Computed values

Calculations on Ba4GeBr4 [C2/m] with GGA-PBEsol (remark: doubtful: the gap is so narrow that the bands may be inverted) yield a hole effective mass m_h* harmonically averaged over directions of 0.688 mₑ.
Calculations on MgNb2Ir2 [P4/mbm] with r²SCAN yield an average DOS within approximately ±0.4 eV of the Fermi level of 0.591 states/eV per atom.
With HISS, we obtain for LiNd2O3H [Immm] a magnetization M of 0.86 μ_B/atom.
Calculations on KTl2TaSe4 [I-42m] with r²SCAN yield a length of lattice vector a of 7.962 angstrom and a cell length c of 8.063 angstrom.